With DFT-r2SCAN, we obtain for Pb_V in A15 V3Pt [#223] (1 in 24) a substitution energy of 2.14 eV.

With DFT-PBEsol, we obtain for Ga_Fe in FeZnSn2O6 [#146] (1 in 4) a substitution energy of -1.28 eV.

Calculations on Nb_Ge in cadmium germanium diphosphide chalcopyrite (1 in 8) with BEEF-vdW (remark: doubtful: it includes the strain energy of another functional's geometry) yield a substitution energy of 0.23 eV.

With DFT-PBEsol, we obtain for Zn substituting for Ni in Hf3NiSi3 [C2/m] (1 in 6) a substitution energy of 1.46 eV.

Calculations on Zn_Fe in ScCoFeGe2 [#119] (1 in 5) with BEEF-vdW (remark: doubtful: it includes the strain energy of another functional's geometry) yield a substitution energy of 0.56 eV.

With DFT-PBEsol, we obtain for Se_S (next to 4 Ba and 2 La) in Ba5La3S8 [#166] (1 in 16) a substitution energy of 0.35 eV.

Calculations on Au_Ag in Ca2Ni3AgSb4 [#115] (1 in 4) with PET-MAD-S 1.6 (machine-learned potential) yield a substitution energy of -0.21 eV.

Calculations on Pd_Sc in rock salt scandium monoselenide [#225] (1 in 16) with DFT-r2SCAN (remark: doubtful) yield a substitution energy of 1.23 eV.

With DFT (LDA), we obtain for Ag_Zn in CaZnIn [#157] (1 in 9) (remark: doubtful: it includes the strain energy of another functional's geometry) a substitution energy of -0.06 eV.

Calculations on Ag_In in Rh2InSi [#123] (1 in 8) with DFT-r2SCAN yield a substitution energy of -0.22 eV.

Calculations on Hf_Ti in Ti2FePd9 [#123] (1 in 8) with PET-OMat-S (machine-learned potential) yield a substitution energy of -0.88 eV.

Calculations on Mn_Cu (site 2 of 2) in Rb2Cu2TiTe4 [#21] (1 in 8) with MACE-MPA-0 (machine-learned potential) yield a substitution energy of 0.17 eV.

Calculations on Sb substituting for Se (site 2 of 3) in Ge4SSe3 [Pc] (1 in 12) with BEEF-vdW (remark: doubtful: it includes the strain energy of another functional's geometry) yield a substitution energy of 1.64 eV.

With MS-B86bl, we obtain for S_O (site 2 of 4) in Ga2GeO5 [#58] (1 in 20) (remark: doubtful: it includes the strain energy of another functional's geometry) a substitution energy of 3.18 eV.

Calculations on Ge_As in SrPdCuAsSb [#67] (1 in 6) with BEEF-vdW (remark: doubtful: it includes the strain energy of another functional's geometry) yield a substitution energy of 0.25 eV.

With r2SCAN+D3(BJ), we obtain for O_Se (site 2 of 2) in 4Hb-tantalum(IV) selenide [#194] (1 in 24) a substitution energy of -1.86 eV.

With MACE-MPA-0 (machine-learned potential), we obtain for Nb_Ta (site 2 of 2) in TaZn3 [#194] (1 in 12) a substitution energy of -0.38 eV.

Calculations on Au substituting for Sb in rhombohedral Sb [R-3m] (1 in 32) with DFT-HSE06 yield a substitution energy of 0.70 eV.

With AM05, we obtain for W_Hf in Sc3HfPd4 [#166] (1 in 4) (remark: doubtful: it includes the strain energy of another functional's geometry) a substitution energy of 2.86 eV.

Calculations on Hg_In (6-fold site) in MgSnIn4S8 [#160] (1 in 8) with PET-MAD-S 1.6 (machine-learned potential) yield a substitution energy of 1.27 eV.

With DFT-HSE06, we obtain for Ag substituting for Mg in MgY2Te4 [I41/amd] (1 in 4) (remark: doubtful: it includes the strain energy of another functional's geometry) a substitution energy of 2.50 eV.

Calculations on W substituting for Pt in Pt2Al3 [P-3m1] (1 in 18) with DFT-HSE06 (remark: doubtful: it includes the strain energy of another functional's geometry) yield a substitution energy of 5.22 eV.

Calculations on Pb_Mg in Mg2LaPd [#63] (1 in 12) with DFT-r2SCAN yield a substitution energy of -0.60 eV.

Calculations on Sr_Ba (next to 6 Au and 12 Pt) in Ba2Pt5Au5 [#47] (1 in 4) with r2SCAN+SOC (remark: doubtful: it includes the strain energy of another functional's geometry) yield a substitution energy of -0.07 eV.

With DFT-PBEsol, we obtain for P substituting for Ge (site 2 of 3) in Ge2Si [C2221] (1 in 32) a substitution energy of 0.28 eV.

Calculations on O substituting for S (3-fold site) in K2SrZn2S4 [C2/m] (1 in 24) with DFT-r2SCAN yield a substitution energy of -0.42 eV.

With r2SCAN+rVV10, we obtain for Al substituting for Co in CaCoGa4 [P21/m] (1 in 4) a substitution energy of 0.41 eV.

With BEEF-vdW, we obtain for B substituting for C in CaMo2Ge2C [P4/mmm] (1 in 4) (remark: doubtful: it includes the strain energy of another functional's geometry) a substitution energy of -0.07 eV.

With DFT-r2SCAN, we obtain for Se substituting for Te in MgPtTe [F-43m] (1 in 8) a substitution energy of 0.29 eV.

Calculations on Cu_Fe in Ta3W2Fe [#123] (1 in 4) with N12 (remark: doubtful: it includes the strain energy of another functional's geometry) yield a substitution energy of 1.05 eV.

With PET-OMat-S (machine-learned potential), we obtain for Y_Zr in lead zirconate titanate 50/50 [#8] (1 in 4) a substitution energy of 1.54 eV.

With DFT-PBEsol, we obtain for Bi_Te in a sheet of Te2SeO7 (1 in 8) a substitution energy of 0.67 eV.